1. LaScGa4 intermetallic (space group P6/mmm, hexagonal): r²SCAN mean imaginary dielectric constant ε₂ due to interband transitions at wavelengths of 800 to 2500 nm 35
2. LaBN (space group Cmcm): r²SCAN mean imaginary dielectric constant ε₂ due to interband transitions at wavelengths of 800 to 2500 nm 3.9
3. calcium platinum arsenide (Ca2PtAs2) (space group C2/m, monoclinic): r²SCAN mean imaginary dielectric constant ε₂ due to interband transitions at wavelengths of 800 to 2500 nm 12
4. Cu3Ag2Au2 intermetallic (space group C2/m, monoclinic): r²SCAN mean imaginary dielectric constant ε₂ due to interband transitions at wavelengths of 800 to 2500 nm 21
5. yttrium nickel gold arsenide (Y2Ni4AuAs3) (space group P-4m2, tetragonal): r²SCAN mean imaginary dielectric constant ε₂ due to interband transitions at wavelengths of 800 to 2500 nm 31
6. barium platinum germanide (Ba2Pt8Ge) (space group Amm2, orthorhombic): r²SCAN mean imaginary dielectric constant ε₂ due to interband transitions at wavelengths of 800 to 2500 nm 41
7. SrYBi intermetallic (space group I4/mmm, tetragonal): r2SCAN+rVV10 mean imaginary dielectric constant ε₂ due to interband transitions at wavelengths of 800 to 2500 nm 7.4
8. zirconium copper silicide (Zr4CuSi4) (space group C2/m, monoclinic): r²SCAN mean imaginary dielectric constant ε₂ due to interband transitions at wavelengths of 800 to 2500 nm 30